First-principles data

DFT (r2SCAN) predicts that rock-salt zirconium mononitride has a single-crystal elastic constant C44 of 128.2 GPa, a VRH Poisson's ratio of 0.248, a longitudinal acoustic velocity (polycrystalline average) of 8.114 km/s, a polycrystalline shear wave velocity of 4.697 km/s and a Debye temperature from elastic wave velocities of 676.9 K. When it is measured, the C44 is 138 GPa (rock salt), the Poisson's ratio is 0.25 and the Debye temperature is 515 K (B1, calorimetric, computed per mole of metal atoms only, low-temperature specific heat).
MACE-MPA-0 (machine-learned potential) gives HfTi2Ta2N5 (R3m) a single-crystal elastic constant C44 of 146.7 GPa, a VRH Poisson's ratio of 0.349, a longitudinal acoustic velocity (polycrystalline average) of 6.003 km/s, a polycrystalline shear wave velocity of 2.892 km/s and a Debye temperature from elastic wave velocities of 442.1 K.
PET-OMAD-S (machine-learned potential) gives InGaSe3 (P63/mmc) a single-crystal elastic constant C44 of 27.77 GPa, a VRH Poisson's ratio of 0.379, a longitudinal acoustic velocity (polycrystalline average) of 3.813 km/s, a polycrystalline shear wave velocity of 1.683 km/s and a Debye temperature from elastic wave velocities of 194.5 K.
MACE-MPA-0 (machine-learned potential) gives ScMnNi4In2 (R-3m) a single-crystal elastic constant C44 of 29.82 GPa.
EAM (force field) predicts that Ni3Au (R-3m) has a single-crystal elastic constant C44 of 39.16 GPa, a VRH Poisson's ratio of 0.360, a longitudinal acoustic velocity (polycrystalline average) of 3.910 km/s, a polycrystalline shear wave velocity of 1.828 km/s and a Debye temperature from elastic wave velocities of 262.4 K.
PET-OMat-S (machine-learned potential) predicts that Ca2TiVO6 (P4/mmm) has a single-crystal elastic constant C44 of 85.58 GPa, a VRH Poisson's ratio of 0.342, a longitudinal acoustic velocity (polycrystalline average) of 8.061 km/s, a polycrystalline shear wave velocity of 3.955 km/s and a Debye temperature from elastic wave velocities of 584.5 K.
DFT (PBE) predicts that Li2PtGa (F-43m) has a single-crystal elastic constant C44 of 60.66 GPa and a VRH Poisson's ratio of 0.326.
EAM (force field) predicts that Zr2FeNi3 (R-3m) has a single-crystal elastic constant C44 of 61.17 GPa, a VRH Poisson's ratio of 0.304, a longitudinal acoustic velocity (polycrystalline average) of 5.530 km/s, a polycrystalline shear wave velocity of 2.936 km/s and a Debye temperature from elastic wave velocities of 410.2 K.
GFN1-xTB (tight binding) gives ordered GaP0.2As0.8 (I-4) a single-crystal elastic constant C44 of 38.20 GPa, a VRH Poisson's ratio of 0.280, a hardness (Vickers, empirical estimate) of 4.577 GPa, a longitudinal acoustic velocity (polycrystalline average) of 4.562 km/s, a polycrystalline shear wave velocity of 2.523 km/s and a Debye temperature from elastic wave velocities of 291.4 K.
revPBE+D3(BJ) predicts that rock-salt quicklime has a single-crystal elastic constant C44 of 74.20 GPa. Experimentally, it has a C44 of 80.32 GPa (rock salt, 298 K, sound velocities).
PET-OMAD-S (machine-learned potential) predicts that TaSiC2 (P3m1) has a single-crystal elastic constant C44 of 57.77 GPa, a VRH Poisson's ratio of 0.308, a longitudinal acoustic velocity (polycrystalline average) of 6.383 km/s, a polycrystalline shear wave velocity of 3.361 km/s and a Debye temperature from elastic wave velocities of 486.1 K.
Stillinger-Weber (force field) gives Hg3S2Se (R3) a single-crystal elastic constant C44 of 20.06 GPa, a VRH Poisson's ratio of 0.341, a longitudinal acoustic velocity (polycrystalline average) of 3.411 km/s, a polycrystalline shear wave velocity of 1.677 km/s and a Debye temperature from elastic wave velocities of 189.1 K.